DFT results

LiBiS2 in R-3m by PET-OMat-S (machine-learned potential) → incompressibility 43 GPa